Computed values

B3LYP-D4/C-PCM with no outer waters gives the neutral complex [TaO(C3H7NO2)(OH)3(H2O)] in water (distorted octahedral, singlet, ligand bound by 1 carboxyl O, protonated at amine N; ligand, in any protonation state: L-alaninate) a length of the bond between Ta and the carboxyl O of the ligand of 2.178 Å, a Ta–O(oxido) bond length of 1.776 Å, a length of the shortest Ta–OH bond of 1.973 Å, a longest Ta–OH bond of 1.995 Å and a bond length R(Ta–OH₂) of 2.435 Å.

B3LYP-D4/C-PCM with no outer waters gives [Ta(C2H3O2)(OH)5]⁻ dissolved in water (octahedral, singlet, ligand bound by 1 carboxyl O; ligand, in any protonation state: acetate) a length of the bond between Ta and the carboxyl O of the ligand of 2.181 Å, a length of the shortest Ta–OH bond of 1.943 Å and a longest Ta–OH bond of 2.000 Å.